Simulation summary

Crystal & Symmetry & Method & Result \\
\hline
La2Ta2O5Se2 & I4/mmm & MACE-MPA-0 (machine-learned potential) & lowest zone-center optical phonon frequency (negative if imaginary) 29.40 cm^-1 \\
SnAu$_3$Sc$_4$ & No. 166 & PET-MAD-S 1.6 (machine-learned potential) & lowest zone-center optical phonon frequency (negative if imaginary) 29.59 cm^-1 \\
Cu$_2$Ta & No. 191 & EAM (force field) & lowest zone-center optical phonon frequency (negative if imaginary) -27.84 cm^-1 \\
Zr4InC2S & P-6m2 & SevenNet-0 (machine-learned potential) & lowest zone-center optical phonon frequency (negative if imaginary) 55.35 cm^-1 \\
ZnLi$_4$N$_2$ & No. 166 & GGA-PBEsol & lowest zone-center optical phonon frequency (negative if imaginary) 205.1 cm^-1; average high-frequency dielectric constant 5.603; long-wavelength index of refraction (isotropic average) 2.367; optical anisotropy Δn (n$_e$ − n$_o$) 0.512 \\
Cu2RhSe4 & P2/m & PET-OMat-S (machine-learned potential) & lowest zone-center optical phonon frequency (negative if imaginary) 71.82 cm^-1 \\
YLa$_4$Se$_5$ & No. 87 & SevenNet-l3i5 (machine-learned potential) & lowest zone-center optical phonon frequency (negative if imaginary) 42.81 cm^-1 \\
NbTi$_2$CN$_2$ & No. 107 & GGA-PBEsol & lowest zone-center optical phonon frequency (negative if imaginary) 187.0 cm^-1 \\